r2SCAN+rVV10 predicts that bismuth sulfochloride(001) surface (No. 62) has a surface energy of 0.3 J/m2.
VASP (PBEsol with hybrid band edges) gives MoSe2 containing 10^19.2 Nb atoms/cm³, grown at 1100 °C and anion richness 0.7 (0 = anion-poor, 1 = anion-rich) a base-10 logarithm of the hole concentration per cm³ of 18.23 and a dopant supersaturation of -0.939 eV.
VASP (PBE) predicts that 20 µm of 3C-BP, doped to 4e15 cm⁻³ has a reverse breakdown voltage of 288 V, a peak E-field at breakdown of 0.666 MV/cm, an E-field for an electron avalanche coefficient of 10⁴ cm⁻¹ of 0.759 MV/cm and an electron drift velocity under breakdown conditions of 1.33 10⁷ cm/s.
r2SCAN gives ThOsIrSi2 (No. 129) a net spin moment of 0.0 Bohr magnetons per atom.
r2SCAN predicts that natisite-type Na2TiGeO5 has a net spin moment of 0.0 Bohr magnetons per atom.
HSE06+D3 gives MgGa2S4 (P-3m1) a calculated band-gap energy of 2.4 eV.
r2SCAN gives ThV2Al20 (No. 227) a net spin moment of 0.0 Bohr magnetons per atom.
r2SCAN+D4 gives ThSiN (R-3m) a formation energy of -1.4 eV atom⁻¹.
r2SCAN gives BaAlF5 (P21) a calculated band-gap energy of 8.7 eV.
r2SCAN+rVV10 predicts that TlAcTe2(110) surface (No. 225) has a surface energy of 0.5 J/m2.
r2SCAN gives Y5Ni2Pb (No. 63) (remark: the magnetic order is undecided) a net spin moment of 0.1 Bohr magnetons per atom.
r2SCAN gives LaCo2B2 (I4/mmm) a cell volume per atom of 13 Å³/atom.
r2SCAN predicts that HfO2: monoclinic HfO2 with 1 C, 1 N and 1 H added, and 1 O removed, structure 177e95 has an energy referenced to the starting point of -7.86 eV.
r2SCAN predicts that Ti3Nb2Ge3 (No. 193) has a formation energy of -0.6 eV atom⁻¹.
evGW0 gives Na2MgCl4 (No. 55) a calculated band-gap energy of 8.7 eV.
a fit to the RPA's screening (on r2SCAN's bands) gives ordered Cd0.5Zn0.5Se0.5S0.5 (No. 156) a reciprocal screening length of 1.23 Å⁻¹.